Formula & Space group & Case & Theory & Remark & Result \\
\hline
tetragonal BaTiO$_3$ & - & substitutional Zn on the Ba site & r2SCAN with HSE06 band edges & the perfect host is probably unstable at 0 K; a further charge may be stable & q$_{max}$ (stable charge states) 1 e; lowest stable charge state q 0.00 e \\
wurtzite GaN & P63mc & interstitial Fe & HSE06 & a lower state may be missing; a charge may not be stable; a further charge may be stable; this method missed its lab check & q$_{max}$ (stable charge states) 3 e \\
silicon atom replacing tungsten in a free-standing 2H-WSe$_2$ monolayer & - & - & HSE06 & a charge is only barely stable & upper end of the range of stable charges 1 e; minimum stable defect charge q$_{min}$ -2 e \\
A-type La$_2$O$_3$ & - & interstitial Ar & r2SCAN with HSE06 band edges & the carriers may be the host's own; a lower state may be missing; the guest may have taken a host atom's site; a further charge may be stable & q$_{max}$ (stable charge states) 2 e \\
diamond cubic Si & Fd-3m & interstitial N & r2SCAN with HSE06 band edges & a lower state may be missing & q$_{max}$ (stable charge states) 1 e; lowest stable charge state q -1 e \\
hexagonal CdS & - & interstitial Ni & r2SCAN+rVV10 with HSE06 band edges & a lower state may be missing; a further charge may be stable & q$_{max}$ (stable charge states) 2 e; lowest stable charge state q 0.00 e \\
rutile GeO$_2$ & - & substitutional Ti on the Ge site & HSE06 & this method missed its lab check & q$_{max}$ (stable charge states) 0.00 e; lowest stable charge state q -1 e \\
YAG (Y3Al5O12) & Ia-3d & Na on Y's site & DD-RSH-CAM & a further charge may be stable & q$_{max}$ (stable charge states) 4 e; lowest stable charge state q -2 e \\
4H-SiC & - & interstitial Na & DD-RSH-CAM & a lower state may be missing; this method missed its lab check & q$_{max}$ (stable charge states) 1 e; lowest stable charge state q 0.00 e \\
HfZrO4 & P-1 & H on O's site, an ordered alloy, on the 2i site with 1 Hf + 2 Zr + 1 O neighbours at a mean 2.20 Å & HSE06 & the carriers may be the host's own; a further charge may be stable; this method missed its lab check & q$_{max}$ (stable charge states) 1 e \\
rutile TiO$_2$ & P4$_2$/mnm & substitutional Sb on the Ti site & r2SCAN with HSE06 band edges & a further charge may be stable; this method missed its lab check & q$_{max}$ (stable charge states) 1 e; lowest stable charge state q 0.00 e \\
cristobalite-like GeSe$_2$ & I-42d & substitutional F on the Se site & r2SCAN+rVV10 with HSE06 band edges & this method missed its lab check & q$_{max}$ (stable charge states) 1 e; lowest stable charge state q -1 e \\
zinc-blende GaAs & - & substitutional Si on the As site & DD-RSH-CAM & this method missed its lab check & q$_{max}$ (stable charge states) 0.00 e; lowest stable charge state q -1 e \\
rhombohedral Sb$_2$Te$_3$ & - & interstitial P & r2SCAN+rVV10 with HSE06 band edges & a lower state may be missing; this method missed its lab check & q$_{max}$ (stable charge states) 0.00 e; lowest stable charge state q -1 e \\
InAl7N8 & Cm & H on N's site, an ordered alloy, on the 4b site with 3 Al + 1 In neighbours at a mean 1.92 Å & r2SCAN with HSE06 band edges & a further charge may be stable & q$_{max}$ (stable charge states) 2 e; lowest stable charge state q 0.00 e \\
α-Al$_2$O$_3$ & - & substitutional Ba on the Al site & DD-RSH-CAM & a charge may not be stable; a lower state may be missing; a further charge may be stable; this method missed its lab check & q$_{max}$ (stable charge states) 3 e \\
B-Ta$_2$O$_5$ & - & substitutional Se on the O site, Wyckoff position 8f, coordinated by 2 Ta at 1.92 Å on average & HSE06 & a further charge may be stable & q$_{max}$ (stable charge states) 6 e; lowest stable charge state q 0.00 e \\
wurtzite CdSe & - & substitutional Sb on the Se site & HSE06 & a further charge may be stable; not checked against measurements & q$_{max}$ (stable charge states) 3 e; lowest stable charge state q -1 e \\
In$_4$AsP$_3$ & P-43m & interstitial W, atomically ordered alloy & r2SCAN+rVV10 with HSE06 band edges & a lower state may be missing; a charge may not be stable; a further charge may be stable & q$_{max}$ (stable charge states) 4 e \\
α-SnO & P4/nmm & substitutional Ti on the Sn site & DD-RSH-CAM & a further charge may be stable; this method missed its lab check & q$_{max}$ (stable charge states) 1 e; lowest stable charge state q 0.00 e \\
beta-Ga2O3 & C2/m & Ir on Ga's site, on the 4i site with 6 O neighbours at a mean 2.00 Å & HSE06 & - & q$_{max}$ (stable charge states) 2 e; lowest stable charge state q 0.00 e \\
zinc-blende GeSi & F-43m & interstitial K & r2SCAN with HSE06 band edges & a lower state may be missing & q$_{max}$ (stable charge states) 1 e; lowest stable charge state q 0.00 e \\
m-ZrO$_2$ & - & interstitial C & HSE06 & a further charge may be stable; a lower state may be missing; this method missed its lab check & q$_{max}$ (stable charge states) 4 e; lowest stable charge state q 0.00 e \\
wurtzite BeO & P63mc & Ta on Be's site & r2SCAN with HSE06 band edges & - & q$_{max}$ (stable charge states) 3 e \\